Rh diffusing by the vacancy mechanism in NiSi (Pnma, #62) (solute Rh substituted for Si plus an Si vacancy as the starting pair, whose minimum-energy configuration has Rh on the Ni site, b < a < c, rich conditions bounded by the pure elements or by vacancies forming spontaneously, ignoring competing phases) was studied in r²SCAN (remark: this method missed its lab check; may not be converged with the cell's size; an upper bound; diffusion in real samples may be far faster), where its E$_{a}$ for diffusion, equilibrium c$_{v}$, Ni-rich equals 1.46 eV and its E$_{a}$ for diffusion, equilibrium c$_{v}$, Si-rich equals 2.41 eV. Within r²SCAN, In diffusing by the vacancy mechanism in TiN (Fm$\bar{3}$m, #225) (N-site species + V_N pair, chemical-potential range cut off by elemental precipitation or spontaneous vacancies, stability against other compounds not imposed) (remark: this method missed its lab check; an upper bound; diffusion in real samples may be far faster) is found to have an E$_{a}$ for diffusion, equilibrium c$_{v}$, Ti-rich of 3.01 eV and an E$_{a}$ for diffusion, equilibrium c$_{v}$, N-rich of 5.22 eV. Sb diffusing by the vacancy mechanism in Mo (Im$\bar{3}$m, #229) (replacing molybdenum, with a molybdenum-site vacancy as its partner) was studied in r²SCAN (remark: this method missed its lab check on differences between solutes), where its Q with thermal equilibrium vacancies equals 4.25 eV and its activation energy of diffusion at a fixed vacancy concentration equals 1.14 eV. Mg diffusing by the vacancy mechanism in Ta$_{2}$N (P$\bar{3}$1m, #162) (Ta-site species + V_Ta pair, chemical-potential range cut off by elemental precipitation or spontaneous vacancies, stability against other compounds not imposed) was studied in optB86b-vdW on r2SCAN geometries (remark: the same calculation in r2SCAN missed its lab check; diffusion in real samples may be far faster), where its E$_{a}$ for diffusion, equilibrium c$_{v}$, Ta-rich equals 6.35 eV and its E$_{a}$ for diffusion, equilibrium c$_{v}$, N-rich equals 4.80 eV. Fe diffusing by the vacancy mechanism in V$_{2}$N (P$\bar{3}$1m, #162) (at a V lattice site with a paired V vacancy, rich limits bounded by the pure elements or by spontaneously forming vacancies, no competing compounds included) was studied in optB86b-vdW on r2SCAN geometries (remark: the same calculation in r2SCAN missed its lab check; diffusion in real samples may be far faster), where its E$_{a}$ for diffusion, equilibrium c$_{v}$, V-rich equals 4.93 eV and its E$_{a}$ for diffusion, equilibrium c$_{v}$, N-rich equals 3.29 eV. Sc diffusing by the vacancy mechanism in TiSi$_{2}$ (Fddd, #70) (at a Ti lattice site with a paired Ti vacancy, cell axes ordered a < b < c, rich limits bounded by the pure elements or by spontaneously forming vacancies, no competing compounds included) was studied in r²SCAN (remark: this method missed its lab check; an upper bound; diffusion in real samples may be far faster), where its E$_{a}$ for diffusion, equilibrium c$_{v}$, Ti-rich equals 7.99 eV and its E$_{a}$ for diffusion, equilibrium c$_{v}$, Si-rich equals 6.40 eV. Cd diffusing by the vacancy mechanism in Re (P6$_{3}$/mmc, #194) (replacing rhenium, with a rhenium-site vacancy as its partner) was studied in RPBE on r2SCAN geometries (remark: the same calculation in r2SCAN missed its lab check on differences between solutes), where its Q with thermal equilibrium vacancies equals 4.48 eV and its activation energy of diffusion at a fixed vacancy concentration equals 1.35 eV. Within optB86b-vdW on r2SCAN geometries, Sc diffusing by the vacancy mechanism in Nb (Im$\bar{3}$m, #229) (replacing niobium, with a niobium-site vacancy as its partner) (remark: the same calculation in r2SCAN missed its lab check on differences between solutes) is found to have a Q with thermal equilibrium vacancies of 2.98 eV and an activation energy of diffusion at a fixed vacancy concentration of 0.18 eV. Within PBEsol on r2SCAN geometries, Ge diffusing by the vacancy mechanism in Nb$_{4}$N$_{3}$ (I4/mmm, #139) (Nb-site species + V_Nb pair, chemical-potential range cut off by elemental precipitation or spontaneous vacancies, stability against other compounds not imposed) (remark: the same calculation in r2SCAN missed its lab check; diffusion in real samples may be far faster) is found to have an E$_{a}$ for diffusion, equilibrium c$_{v}$, Nb-rich of 5.28 eV and an E$_{a}$ for diffusion, equilibrium c$_{v}$, N-rich of 3.25 eV. Within RPBE on r2SCAN geometries, Si diffusing by the vacancy mechanism in ZrC (Fm$\bar{3}$m, #225) (C-site species + V_C pair, chemical-potential range cut off by elemental precipitation or spontaneous vacancies, stability against other compounds not imposed) (remark: the same calculation in r2SCAN missed its lab check; diffusion in real samples may be far faster) is found to have an E$_{a}$ for diffusion, equilibrium c$_{v}$, Zr-rich of 2.35 eV and an E$_{a}$ for diffusion, equilibrium c$_{v}$, C-rich of 3.23 eV. Sn migration by the vacancy mechanism in MoN (Pnma) (on Mo's site, paired with a vacancy of Mo, axes b < c < a, rich limits set by the pure elements or spontaneous vacancies, ignoring other compounds) was studied in r²SCAN (remark: this method missed its lab check; the perfect host can distort, which makes this less sure; a structure wasn't relaxed in its final electronic state; diffusion in real samples may be far faster), where its E$_{a}$ for diffusion, equilibrium c$_{v}$, Mo-rich equals 2.88 eV and its E$_{a}$ for diffusion, equilibrium c$_{v}$, N-rich equals 1.86 eV. Within PBEsol on r2SCAN geometries, Zn diffusing by the vacancy mechanism in Ti$_{2}$CN (I4$_{1}$/amd, #141) (ordered compound, not a random alloy, X_Ti–V_Ti pair (X = migrating atom)) (remark: the same calculation in r2SCAN missed its lab check; diffusion in real samples may be far faster) is found to have a Q with thermal equilibrium vacancies (relative to bulk Ti) of 10.06 eV.